{"compound": "Rb5H4Cl", "space_group": "Immm", "method": "DFT-HSE06", "calculated Eg (direct) [eV]": 4.24, "calculated band gap in the presence of spin-orbit coupling [eV]": 4.19}
{"compound": "MnCdLi2F6", "space_group": "R3", "method": "DFT-HSE06", "calculated Eg (direct) [eV]": 4.16}
{"compound": "CeTl4Te4", "space_group": "C2/m", "method": "DFT-HSE06", "calculated Eg (direct) [eV]": 1.17, "calculated band gap in the presence of spin-orbit coupling [eV]": 0.65, "calculated smallest same-k valence-to-conduction gap with SOC [eV]": 0.95}
{"compound": "TlPdPaSe3", "space_group": "Cmcm", "method": "DFT-HSE06", "calculated Eg (direct) [eV]": 1.52, "calculated band gap in the presence of spin-orbit coupling [eV]": 1.10, "calculated smallest same-k valence-to-conduction gap with SOC [eV]": 1.34}